Computed values

Formula  Case  Functional  Remark  Result
HfO2 in the polar orthorhombic Pca2_1 structure with Al replacing 6.25% of the cations and O vacancies on 1.56% (compensating) and 1.56% (uncompensated) of the O sites  stress-free, one quasi-random Hf30Al2O62 cell, uniform polarization reversal with the polar and spacer layers swapping roles  HSE06 on r2SCAN+rVV10 geometries  not checked against measurements  energy barrier to polarisation reversal, ΔEb 67.5 meV per formula unit
HfO2 (Pca2₁) doped with Sn at 3.12% of the cation sublattice  stress-free, one quasi-random Hf31SnO64 cell, lowest unconstrained path found for polarization reversal in 32 formula units  DFT-LDA  not checked against measurements  energy barrier to polarisation reversal, ΔEb 59.1 meV per formula unit
Lu-doped wurtzite Al0.83Sc0.17N with Lu on 16.7% of cation sites  stress-free, one quasi-random Al32Sc8Lu8N48 cell, lowest unconstrained path found for polarization reversal in 48 formula units  r2SCAN meta-GGA  not checked against measurements  energy barrier to polarisation reversal, ΔEb 56.6 meV per formula unit
Ge-doped wurtzite GaN with Ge on 6.25% of cation sites and charge-compensating vacancies on 2.08% of cation sites  stress-free, one quasi-random Ga44Ge3N48 cell, lowest unconstrained path found for polarization reversal in 48 formula units  HSE06 on r2SCAN+rVV10 geometries  not checked against measurements  energy barrier to polarisation reversal, ΔEb 91.8 meV per formula unit
Hf0.5Zr0.5O2 (polar orthorhombic, Pca2_1) co-doped with La on 6.25% and Al on 6.25% of cation sites, with charge-compensating vacancies on 3.12% of the O sublattice  stress-free, one quasi-random Hf14Zr14La2Al2O62 cell, uniform polarization reversal with the polar and spacer layers swapping roles  HSE06 on r2SCAN+rVV10 geometries  not checked against measurements; the polar phase is strongly distorted; includes an atom's hop to another site  energy barrier to polarisation reversal, ΔEb 16.7 meV per formula unit
Hf0.5Zr0.5O2 (Pca2₁) doped with Ti at 6.25% of the cation sublattice  (001) film at -1% biaxial strain, one quasi-random Hf15Zr15Ti2O64 cell, lowest unconstrained path found for polarization reversal in 32 formula units  DFT-LDA  not checked against measurements; the path passes a structure below both polar states  energy barrier to polarisation reversal, ΔEb 32.6 meV per formula unit
polar orthorhombic (Pca21) ZrO2 with Ce on 6.25% of the cation sites  (001) film at -2% biaxial strain, one quasi-random Zr30Ce2O64 cell, lowest unconstrained path found for polarization reversal in 32 formula units  r2SCAN meta-GGA  not checked against measurements  energy barrier to polarisation reversal, ΔEb 31.2 meV per formula unit
polar orthorhombic (Pca21) Hf0.5Zr0.5O2 with Gd on 3.12% of the cation sites and Ta on 3.12% of the cation sites  stress-free, one quasi-random Hf15Zr15GdTaO64 cell, lowest unconstrained path found for polarization reversal in 32 formula units  GGA-PBEsol  not checked against measurements  energy barrier to polarisation reversal, ΔEb 48.6 meV per formula unit
calcium-doped Hf0.5Zr0.5O2 in the polar Pca2_1 phase, Ca on 3.12% of cation sites with compensating V_O on 1.56% of O sites  (001) film at -1% biaxial strain, one quasi-random Zr16Hf15CaO63 cell, lowest unconstrained path found for polarization reversal in 32 formula units  r2SCAN+rVV10  not checked against measurements  energy barrier to polarisation reversal, ΔEb 33.2 meV per formula unit
Yb-doped wurtzite GaN with Yb on 16.7% of cation sites  stress-free, one quasi-random Ga40Yb8N48 cell, uniform polarization reversal through the layered hexagonal structure  r2SCAN meta-GGA  not checked against measurements  energy barrier to polarisation reversal, ΔEb 360.8 meV per formula unit; ΔE(reversed − initial), same dopant site occupancy 1.8 meV per formula unit; half the switched polarization along c 121.8 μC cm⁻²
polar orthorhombic (Pca21) Hf0.5Zr0.5O2 with Ce on 6.25% of the cation sites  (001) film at +2% biaxial strain, one quasi-random Hf15Zr15Ce2O64 cell, uniform polarization reversal with oxygen crossing the cation planes, through Pbcm  r2SCAN meta-GGA  not checked against measurements  energy barrier to polarisation reversal, ΔEb 172.3 meV per formula unit; ΔE(reversed − initial), same dopant site occupancy 0.1 meV per formula unit; half the switched polarization along c 74.0 μC cm⁻²
Mo-doped polar orthorhombic (Pca2_1) HfO2 with Mo on 6.25% of the cation sites and compensating vacancies on 3.12% of the cation sites  stress-free, one quasi-random Hf29Mo2O64 cell, lowest unconstrained path found for polarization reversal in 32 formula units  GGA-PBEsol  not checked against measurements; the saddle is unconfirmed  energy barrier to polarisation reversal, ΔEb 42.7 meV per formula unit